First-principles data

With r2SCAN+rVV10, we obtain for orthorhombic PdICl [Pca2_1, No. 29] a magnetic moment of 0.00 μ_B/atom. With r2SCAN+U+rVV10, we obtain for tetragonal CsCrBr2Cl [P4/mbm, No. 127] a D_calc of 4.34 g cm⁻³ and a decomposition energy ΔEd (compound minus competing phases) of 19 meV per atom. With r2SCAN+U, we obtain for Cs3CrO4 [Pnma] an enthalpy of formation of -1.98 eV/atom. Experimentally, Cs3CrO4 (phase not stated) has a formation enthalpy of -1543.1 kJ/mol. Calculations on orthorhombic KSc2F7 [Cmmm, No. 65] with HSE06 yield a calculated E_gap of 8.34 eV. Calculations on orthorhombic NdTlSb2 [Cmcm, No. 63] (spin-paired calculation) with r2SCAN+rVV10 (remark: 4f levels left out) yield a calculated E_gap of 0.00 eV. Calculations on orthorhombic W2CrB6 [Cmcm, No. 63] with r2SCAN yield a magnetic moment of 0.00 μ_B/atom. Calculations on LiBe5H11 [P21/c] with r2SCAN yield a cell volume per atom of 8.0 Å³/atom. Calculations on rhombohedral Rb3Ag3Sb2 [R-3m, No. 166] with r2SCAN yield a calculated E_gap of 1.55 eV. Calculations on monoclinic LaSCl [P2_1/c, No. 14] with r2SCAN yield a calculated E_gap of 3.29 eV. Calculations on tetragonal Na2ZrF6 [P4_2/mnm, No. 136] with PBE yield a D_calc of 2.99 g cm⁻³, a decomposition energy ΔEd (compound minus competing phases) of -17 meV per atom and an E_coh of 5.08 eV/atom. Calculations on rhombohedral Ca2PH [R-3m, No. 166] with PBE yield a magnetic moment of 0.00 μ_B/atom. Calculations on BiAlO3 [R3m] with r2SCAN yield a cell volume per atom of 11.2 Å³/atom. With r2SCAN+rVV10, we obtain for tetragonal Be4MnN4Cl [I-4, No. 82] a max. atomic moment of 1.68 μB, a net magnetization of 0.26 T and an energy advantage of parallel spin alignment over the best alternative arrangement of 3.7 meV per magnetic atom. Calculations on SrOsO2N [P2/m] with r2SCAN yield a current spin polarization along the optimal direction of 0.0 %, a largest altermagnetic splitting between spin-up and spin-down bands of 0.00 eV and an average altermagnetic (AM) splitting of opposite-spin bands of 0.000 eV. Calculations on tetragonal MgHf2Hg3 [P4/mmm, No. 123] with r2SCAN yield a calculated E_gap of 0.00 eV. With G0W0@r2SCAN, we obtain for tetragonal Ba2ZrSi2O8 [P4bm, No. 100] a calculated difference between the direct and fundamental G0W0 band gaps without excitonic effects of 0.03 eV.